r²SCAN gives hexagonal CsY₃Zn₄Te₂ (P6₃/mmc) a spin polarisation of the current, negative for the minority spin of 0.0 %, a highest plasma frequency of any direction of 2.45 eV, a resistivity times mean free path of 54.5 10⁻¹⁶ Ω m², a resistivity times mean free path, along the best axis of 39.2 10⁻¹⁶ Ω m² and a root-mean-square Fermi velocity of 3.61 10⁵ m/s. r²SCAN predicts that CsRh2S2 (I4/mmm) has a spin polarisation of the current, negative for the minority spin of 17 %, a lowest plasma frequency of any direction of 1.75 eV, a highest plasma frequency of any direction of 4.30 eV, a resistivity times mean free path of 15.5 10⁻¹⁶ Ω m², a resistivity times mean free path, along the best axis of 11.2 10⁻¹⁶ Ω m² and a resistivity times mean free path, along the worst axis of 62.2 10⁻¹⁶ Ω m². r²SCAN gives orthorhombic YSc₂Zr₂Si₃ (Cmcm) a spin polarisation of the current, negative for the minority spin of 0.0 %, a lowest plasma frequency of any direction of 1.48 eV, a highest plasma frequency of any direction of 2.31 eV, a resistivity times mean free path of 30.6 10⁻¹⁶ Ω m², a resistivity times mean free path, along the best axis of 24.5 10⁻¹⁶ Ω m² and a resistivity times mean free path, along the worst axis of 55.4 10⁻¹⁶ Ω m². r2SCAN+rVV10 predicts that LiRuAs (P4/nmm) has a spin polarisation of the current, negative for the minority spin of 0.0 %. r2SCAN+rVV10 predicts that orthorhombic Sc₂NbCrC₃ (Cmcm) has a spin polarisation of the current, negative for the minority spin of 0.0 %, a root-mean-square Fermi velocity of 3.03 10⁵ m/s, a lowest plasma frequency of any direction of 2.28 eV, a resistivity times mean free path of 24.8 10⁻¹⁶ Ω m², a resistivity times mean free path, along the best axis of 18.4 10⁻¹⁶ Ω m² and a resistivity times mean free path, along the worst axis of 35.2 10⁻¹⁶ Ω m². GGA-PBE gives orthorhombic ScTiIr (Pnma) a spin polarisation of the current, negative for the minority spin of 0.0 %. r2SCAN+rVV10 predicts that orthorhombic NdIrPt₂Be₂ (Pmma) has a spin polarisation of the current, negative for the minority spin of 0.0 %, a root-mean-square Fermi velocity of 6.87 10⁵ m/s, a lowest plasma frequency of any direction of 3.52 eV, a resistivity times mean free path of 13.3 10⁻¹⁶ Ω m², a resistivity times mean free path, along the best axis of 7.4 10⁻¹⁶ Ω m² and a resistivity times mean free path, along the worst axis of 23.3 10⁻¹⁶ Ω m². GGA-PBEsol gives Ta2MoBC2 (Cmcm) a spin polarisation of the current, negative for the minority spin of 0.0 % and a difference between the highest and the lowest plasma frequency of 2.63 eV. r2SCAN+rVV10 gives trigonal Ta₂CSb₂ (P3̄m1) a spin polarisation of the current, negative for the minority spin of 0.0 %, a root-mean-square Fermi velocity of 7.16 10⁵ m/s, a lowest plasma frequency of any direction of 1.31 eV, a resistivity times mean free path of 13.9 10⁻¹⁶ Ω m², a resistivity times mean free path, along the best axis of 9.5 10⁻¹⁶ Ω m² and a resistivity times mean free path, along the worst axis of 198.1 10⁻¹⁶ Ω m². r²SCAN gives cubic NaWO₃ (Pm3̄m) a spin polarisation of the current, negative for the minority spin of 0.0 %, a lowest plasma frequency of any direction of 5.42 eV, a highest plasma frequency of any direction of 5.42 eV, a resistivity times mean free path of 13.8 10⁻¹⁶ Ω m², a resistivity times mean free path, along the best axis of 13.8 10⁻¹⁶ Ω m² and a resistivity times mean free path, along the worst axis of 13.8 10⁻¹⁶ Ω m². r2SCAN+rVV10 predicts that orthorhombic Sr₃GeN (Pnma) has a spin polarisation of the current, negative for the minority spin of 0.0 %, a root-mean-square Fermi velocity of 5.19 10⁵ m/s, a lowest plasma frequency of any direction of 0.32 eV, a resistivity times mean free path of 58.2 10⁻¹⁶ Ω m², a resistivity times mean free path, along the best axis of 21.1 10⁻¹⁶ Ω m² and a highest plasma frequency of 4.16 eV. r2SCAN+rVV10 gives tetragonal IrPtBe₃ (I4mm) a spin polarisation of the current, negative for the minority spin of 0.0 %, a root-mean-square Fermi velocity of 9.57 10⁵ m/s, a lowest plasma frequency of any direction of 3.74 eV, a resistivity times mean free path of 16.4 10⁻¹⁶ Ω m², a resistivity times mean free path, along the best axis of 13.1 10⁻¹⁶ Ω m² and a resistivity times mean free path, along the worst axis of 33.6 10⁻¹⁶ Ω m². r²SCAN predicts that tetragonal ScNb₄C₅ (I4/m) has a spin polarisation of the current, negative for the minority spin of 0.0 %, a lowest plasma frequency of any direction of 4.63 eV, a highest plasma frequency of any direction of 5.83 eV, a mean product of resistivity and mean free path of 12.6 10⁻¹⁶ Ω m², a resistivity times mean free path, along the best axis of 9.9 10⁻¹⁶ Ω m² and a resistivity times mean free path, along the worst axis of 14.5 10⁻¹⁶ Ω m². r²SCAN gives rhombohedral Sc₃Ni₁₅Rh₅P₆ (R3m) a spin polarisation of the current, negative for the minority spin of 0.0 %, a lowest plasma frequency of any direction of 1.64 eV, a highest plasma frequency of any direction of 1.70 eV, a resistivity times mean free path of 28.6 10⁻¹⁶ Ω m², a resistivity times mean free path, along the best axis of 27.2 10⁻¹⁶ Ω m² and a resistivity times mean free path, along the worst axis of 31.8 10⁻¹⁶ Ω m². r²SCAN predicts that L12 Pd3Sn (Pm-3m) has a spin polarisation of the current, negative for the minority spin of 0.0 %, a lowest plasma frequency of any direction of 2.21 eV, a highest plasma frequency of any direction of 2.21 eV, a resistivity times mean free path of 45.9 10⁻¹⁶ Ω m², a resistivity times mean free path, along the best axis of 45.9 10⁻¹⁶ Ω m² and a resistivity times mean free path, along the worst axis of 45.9 10⁻¹⁶ Ω m². r2SCAN+rVV10 predicts that Zr3NiN (Cmcm) has a spin polarisation of the current, negative for the minority spin of 0.0 %, a root-mean-square Fermi velocity of 3.87 10⁵ m/s, a lowest plasma frequency of any direction of 2.79 eV, a resistivity times mean free path of 17.6 10⁻¹⁶ Ω m², a resistivity times mean free path, along the best axis of 14.7 10⁻¹⁶ Ω m² and a resistivity times mean free path, along the worst axis of 25.6 10⁻¹⁶ Ω m². r2SCAN+rVV10 gives orthorhombic CuTa₂Se₅ (Cmcm) a spin polarisation of the current, negative for the minority spin of 0.0 %, a root-mean-square Fermi velocity of 3.46 10⁵ m/s, a lowest plasma frequency of any direction of 0.50 eV, a resistivity times mean free path of 30.5 10⁻¹⁶ Ω m², a resistivity times mean free path, along the best axis of 13.2 10⁻¹⁶ Ω m² and a resistivity times mean free path, along the worst axis of 451.4 10⁻¹⁶ Ω m². r²SCAN gives tetragonal pentaniobium trisilicide (I4/mcm) a spin polarisation of the current, negative for the minority spin of 0.0 %, a lowest plasma frequency of any direction of 3.61 eV, a highest plasma frequency of any direction of 3.70 eV, a resistivity times mean free path of 18.3 10⁻¹⁶ Ω m², a resistivity times mean free path, along the best axis of 17.6 10⁻¹⁶ Ω m² and a resistivity times mean free path, along the worst axis of 18.8 10⁻¹⁶ Ω m². r²SCAN predicts that tetragonal PdTl₂ (I4/mcm) has a spin polarisation of the current, negative for the minority spin of 0.0 %. r²SCAN gives trigonal Nb₂Al (P3̄m1) a spin polarisation of the current, negative for the minority spin of 0.0 %. r²SCAN gives rhombohedral La₂RuCuH₂ (R3m) a spin polarisation of the current, negative for the minority spin of 0.0 %, a lowest plasma frequency of any direction of 2.37 eV, a highest plasma frequency of any direction of 2.74 eV, a resistivity times mean free path of 29.7 10⁻¹⁶ Ω m², a resistivity times mean free path, along the best axis of 24.6 10⁻¹⁶ Ω m² and a resistivity times mean free path, along the worst axis of 33.2 10⁻¹⁶ Ω m². r²SCAN predicts that hexagonal Na₉Sn₄ (P6₃/mmc) has a spin polarisation of the current, negative for the minority spin of 0.0 %, a lowest plasma frequency of any direction of 1.42 eV, a highest plasma frequency of any direction of 3.21 eV, a resistivity times mean free path of 35.1 10⁻¹⁶ Ω m², a resistivity times mean free path, along the best axis of 26.1 10⁻¹⁶ Ω m² and a resistivity times mean free path, along the worst axis of 113.9 10⁻¹⁶ Ω m². r2SCAN+rVV10 predicts that orthorhombic Ca₂PdH₅ (Immm) has a spin polarisation of the current, negative for the minority spin of 0.0 %, a root-mean-square Fermi velocity of 8.88 10⁵ m/s, a lowest plasma frequency of any direction of 0.38 eV, a resistivity times mean free path of 30.2 10⁻¹⁶ Ω m², a resistivity times mean free path, along the best axis of 14.4 10⁻¹⁶ Ω m² and a highest plasma frequency of any direction of 5.96 eV. r2SCAN+rVV10 gives hexagonal Ba₄HgSn₆ (P6̄m2) a spin polarisation of the current, negative for the minority spin of 0.0 % and a ratio of the highest to the middle plasma frequency of 3.0. r²SCAN gives Ti3In4 (P4/mbm) a spin polarisation of the current, negative for the minority spin of 0.0 %, a lowest plasma frequency of any direction of 1.02 eV, a highest plasma frequency of any direction of 3.03 eV, a resistivity times mean free path of 42.6 10⁻¹⁶ Ω m², a resistivity times mean free path, along the best axis of 19.5 10⁻¹⁶ Ω m² and a resistivity times mean free path, along the worst axis of 104.2 10⁻¹⁶ Ω m². r²SCAN gives orthorhombic Ca₂LaPd (Pnma) a spin polarisation of the current, negative for the minority spin of -1 %, a lowest plasma frequency of any direction of 1.66 eV, a highest plasma frequency of any direction of 1.84 eV, a resistivity times mean free path of 34.0 10⁻¹⁶ Ω m², a resistivity times mean free path, along the best axis of 30.2 10⁻¹⁶ Ω m² and a resistivity times mean free path, along the worst axis of 40.2 10⁻¹⁶ Ω m². r²SCAN predicts that PdBi2 (I4/mmm) has a spin polarisation of the current, negative for the minority spin of 0.0 %, a lowest plasma frequency of any direction of 5.49 eV, a highest plasma frequency of any direction of 6.63 eV, a resistivity times mean free path of 12.6 10⁻¹⁶ Ω m², a resistivity times mean free path, along the best axis of 11.8 10⁻¹⁶ Ω m² and a resistivity times mean free path, along the worst axis of 14.7 10⁻¹⁶ Ω m². r2SCAN+rVV10 gives C14 ScRu₂ a spin polarisation of the current, negative for the minority spin of 0.0 %, a root-mean-square Fermi velocity of 3.17 10⁵ m/s, a lowest plasma frequency of any direction of 3.54 eV, a resistivity times mean free path of 10.3 10⁻¹⁶ Ω m², a resistivity times mean free path, along the best axis of 6.6 10⁻¹⁶ Ω m² and a resistivity times mean free path, along the worst axis of 14.4 10⁻¹⁶ Ω m². GGA-PBE gives hexagonal Y₂CI (P6₃/mmc) a spin polarisation of the current, negative for the minority spin of 0.0 %. GGA-PBEsol predicts that orthorhombic Ba₃PdN (Cmcm) has a spin polarisation of the current, negative for the minority spin of 0.0 %. r²SCAN predicts that tetragonal Y₂MgSi₂ (P4/mbm) has a spin polarisation of the current, negative for the minority spin of 0.0 %, a lowest plasma frequency of any direction of 2.37 eV, a highest plasma frequency of any direction of 3.26 eV, a resistivity times mean free path of 33.1 10⁻¹⁶ Ω m², a resistivity times mean free path, along the best axis of 21.7 10⁻¹⁶ Ω m² and a resistivity times mean free path, along the worst axis of 45.1 10⁻¹⁶ Ω m². r2SCAN+rVV10 predicts that Ti6C3O4 (C2/m) has a spin polarisation of the current, negative for the minority spin of 0.0 %, a root-mean-square Fermi velocity of 4.20 10⁵ m/s, a lowest plasma frequency of any direction of 1.20 eV, a resistivity times mean free path of 14.8 10⁻¹⁶ Ω m², a resistivity times mean free path, along the best axis of 9.2 10⁻¹⁶ Ω m² and a resistivity times mean free path, along the worst axis of 108.5 10⁻¹⁶ Ω m².